Simulation summary

Calculations on CHCNH2 adsorbed on Al/Cu-terminated θ-CuAl2(101) with detailed balance with unit sticking on r²SCAN+rVV10//rev-vdW-DF2 (remark: the same calculation in rev-vdW-DF2 missed its lab check on binding energies) yield a log10 of the desorption rate constant in s⁻¹ (200 °C) of -10.3, a log10 of the desorption rate constant in s⁻¹ (300 °C) of -5.4 and a log10 of the desorption rate constant in s⁻¹ (400 °C) of -2.0.
With detailed balance with unit sticking on optB88-vdW//rev-vdW-DF2, we obtain for Hacac adsorbed on Al/Ru-terminated RuAl(110) (Hacac: acetylacetone (enol)) (remark: the same calculation in rev-vdW-DF2 missed its lab check on binding energies) a log10 of the desorption rate constant in s⁻¹ (200 °C) of 1.3, a log10 of the desorption rate constant in s⁻¹ (300 °C) of 4.5 and a log10 of the desorption rate constant in s⁻¹ (400 °C) of 6.7.
Calculations on Al(N(CH3)2)2I adsorbed on Al/Cu-terminated η2-CuAl(001) (axes b < c < a) with detailed balance with unit sticking on RPBE//rev-vdW-DF2 (remark: the same calculation in rev-vdW-DF2 missed its lab check on binding energies) yield a log10 of the desorption rate constant in s⁻¹ (200 °C) of 4.2, a log10 of the desorption rate constant in s⁻¹ (300 °C) of 7.0 and a log10 of the desorption rate constant in s⁻¹ (400 °C) of 8.9.
Calculations on AlCl2I adsorbed on Al-terminated Ni2Al3(10-11) with detailed balance with unit sticking on RPBE//rev-vdW-DF2 (remark: the same calculation in rev-vdW-DF2 missed its lab check on binding energies) yield a log10 of the desorption rate constant in s⁻¹ (200 °C) of -2.3, a log10 of the desorption rate constant in s⁻¹ (300 °C) of 1.0 and a log10 of the desorption rate constant in s⁻¹ (400 °C) of 3.3.